Simulation summary

According to HSE06 hybrid DFT, Rh_Al in corundum (Al2O3) (charge +2, spin 1, about C1 symmetry, nucleus: O with 3 Al at 1.89 to 2.06 Å and 1 Rh at 1.90 Å, 1.9 Å from the atom with the most spin) has a ¹⁷O principal hyperfine coupling constant (smallest in magnitude) of 6.41 MHz, a ¹⁷O HFC principal value A_ii (second largest in magnitude) of 7.36 MHz, a ¹⁷O principal hyperfine coupling constant (largest in magnitude) of -39.0 MHz and a core spin-polarisation contribution to A_iso(¹⁷O) of 11.9 MHz.
At the r2SCAN ΔSCF on r2SCAN+rVV10 geometries level, a surface Ta atom (bonded to H and 10 Ta; level with the adsorbate-free surface's top heavy atom; one of 2 alike) beside reacted SiHCl3 (split into ClSi (on Ta), H (on Ta) and 2 × Cl (on Ta)) on adsorbate-free Ta(110) (surface concentration Γ = 0.81 nm⁻²) (remark: its lab check passed, but had no case like this; other products may be lower) shows a Ta 4f7/2 BE (vs. E_F, one-point calibration to experiment) of 21.88 eV, a Ta 4f7/2 binding energy shift relative to the substrate peak of 0.31 eV, an initial-state contribution to the Ta 4f7/2 core-level shift relative to the substrate peak of 0.41 eV and a relaxation contribution to the Ta 4f7/2 chemical shift with respect to the substrate peak of -0.10 eV.
At the HSE06 on r2SCAN geometries level, a Zn atom (bonded to 4 O; 3.70 Å from the defect) at interstitial H (charge -1; as a hydroxyl; nearest metals Zn at 2.6 Å, In at 2.9 Å, In at 2.9 Å, Ga at 3.0 Å and In at 3.1 Å) in amorphous In-Ga-Zn oxide (In:Ga:Zn = 3:1:1) (remark: such values missed their lab check; a learned potential made the glass; it may ionize in a larger cell; metals trap two of the electrons, and in HSE06 such forms are almost never as stable as charge +1) shows a nuclear quadrupole coupling constant C_Q of ⁶⁷Zn of 26.6 MHz.
At the PBEsol ΔSCF on r2SCAN+rVV10 geometries level, a Si atom (in C4H13N2O3Si; bonded to H and 2 N, and to O of the surface) of the adsorbed product of the step O-SiH(NMe2)2* + O3 → O-SiH(NMe2)(NMeCH2-OOOH)* (earlier: SiH(NMe2)3 binds at O-H and loses NMe2 as HNMe2) on OH-terminated α-cristobalite SiO2(101) bearing 4.9 single Si–OH groups per square nanometer (surface concentration Γ = 0.61 nm⁻²) (remark: not checked against measurements; the product may have lower forms) shows a Si 2p3/2 binding energy shift referenced to Si bonded to H and 3 N in gaseous SiH(NMe2)3 of 1.24 eV.
At the rev-vdW-DF2 level, an ordered monolayer of the aminosilane C14H16F17NSi (O-H* + R-SiMe2(NMe2) → O-SiMe2R* + HNMe2, R = 1H,1H,2H,2H-perfluorodecyl) on hydroxylated rutile SnO2(110), with 4.7 terminal OH and 4.7 bridging OH per nm² (coverage 3.11 molecules nm⁻², 2 per surface cell) (remark: not checked against measurements; sensitive to the slab's thickness) shows a SAM formation energy per molecule vs the unfunctionalized surface and gas-phase precursor (negative if exothermic) of -0.82 eV and an energy change per unit area on reaction of the gas with the uncoated surface (negative if energy is released) of -2.6 eV/nm².
At the ωB97X-D3(BJ) level, the product complex of the gas-phase protolysis Rh(EtCp)(chd) + N2H4 → Rh(NH2NH)(chd) + EtCpH (singlet; EtCpH: 1-ethylcyclopentadiene, chd: 1,3-cyclohexadiene) shows a S − S(separated reactants) at 298 K and 1 bar of -180.4 J/(mol K) and a net charge of the first reactant fragment from Hirshfeld population analysis of 0.04 e.
According to GGA-PBEsol, the (V_Al–C_i) defect complex in tetragonal Al3Zr (I4/mmm, no. 139) (vacant Al 4c site, D0₂₃ structure) (remark: not checked against measurements) has an E_f − E_f,min for C sites, Al-rich limit bounded by zero native defect formation energy of 1.72 eV, an E_f − E_f,min for C sites, Zr-rich limit bounded by zero native defect formation energy of 0.85 eV and a ΔE_f relative to the most stable C site (midpoint chemical potentials) of 1.29 eV.
According to PBE0-D3(BJ) on r2SCAN+rVV10 geometries, the reaction Si-N + CH3OH → Si-OCH3 + H-N of one molecule with one Si-N bond in amorphous Si2N2O (at one 1.69 Å bond picked as typical, with the attacked Si bonded to 1 O and 3 N, and the leaving N to 3 Si at angles of 90° and 156° to the bond) (remark: a learned potential made the glass) has a calculated E_g(Γ) before the molecule arrives of 4.96 eV and a calculated zone-centre energy gap of the cell before the neighbouring molecule reacts of 5.05 eV.
At the rev-vdW-DF2 level, Me-amd adsorbed on Co/Si-terminated CoSi2(110) (Me-amd: N,N'-dimethylacetamidinate) shows a nearest surface Co distance from adsorbate N of 1.95 Å, a nearest surface Si distance from adsorbate N of 1.83 Å, a d_max(C-N) within the adsorbate of 1.47 Å and a carbon–carbon bond length in the adsorbate of 1.51 Å.
At the r2SCAN+rVV10 level, a C atom (in C4H10AlO; bonded to 3 H and C; one of 2 alike) of reacted AlMe2(OiPr) (split into C4H10AlClO (with Cl from the slab, with no bond to the surface) and CH3 (on Si)) on Cl-terminated Si(111) (one Cl per top-layer Si atom) (surface concentration Γ = 0.87 nm⁻²) (remark: other products may be lower) shows an interatomic distance between bonded C and H atoms of 1.09 Å, a d(C–C) of 1.52 Å and a height relative to the topmost heavy atom of the surface before adsorption of 3.6 Å.
According to LAK on r2SCAN geometries, an O atom (bonded to 1 In, 1 Ga and 1 Zn at 1.82 to 2.10 Å) in amorphous 3:2:1 indium-gallium-zinc oxide (pristine, quenched model 7) (remark: such values missed their lab check; a learned potential made the glass) has a ¹⁷O quadrupolar coupling constant C_Q of 4.30 MHz.
According to r2SCAN meta-GGA, N at the Σ11 (332)[1-10] symmetric tilt grain boundary in fcc Cu (interstitial, 3.34 solute atoms per nm²) has a minimum N-Cu distance of 2.07 Å, a shortest N-N contact of 2.53 Å, a N solute Bader net charge of -1.09 e and an additional expansion perpendicular to the boundary plane vs. the clean boundary of 0.06 Å.